Measurements on the interface of GaN with TiO2 find a valence band offset of 0.09 eV (GaN's edge is the higher, oxidised Ti film, XPS) and a conduction band offset of 0.34 eV (GaN's edge is the higher, oxidised Ti film, XPS). Calculations on a TiO2(101) [I41/amd]/cubic GaN(110) heterostructure with r²SCAN+rVV10 with HSE06 band edges yield a valence offset (film less substrate) of -1.71 eV and a conduction offset (film less substrate) of -1.12 eV.